Simulation summary

Calculations on interstitial In near the interface of amorphous Al2O3 on amorphous InGa3Zn2O8 (1.0 Å into the amorphous Al2O3 from interface 1, bonded to 4 O at charge +3) with HSE06 (remark: one site in one model; shallow levels aren't counted; includes a wider rearrangement of the stack; the defect moves or rebonds away from this site) yield a lowest-formation-energy charge state across the whole amorphous InGa3Zn2O8 band gap of 3 e.